1. orthorhombic As1 Co1 Ge1 Ni1 (space group Pmn2$_1$, no. 31): r2SCAN+rVV10 shear modulus 78 GPa, Young's modulus 200 GPa